| Compound | System | Functional | Smallest bond length between H of the adsorbate and Mo of the surface [Å] |
|---|---|---|---|
| hydrogen adatom on N(CH$_{3}$)$_{2}$-precovered molybdenum (110) (4.5 × 10¹⁴ N(CH$_{3}$)$_{2}$ per cm²) | supercell area of 1.12 nm² | rev-vdW-DF2 | 1.91 |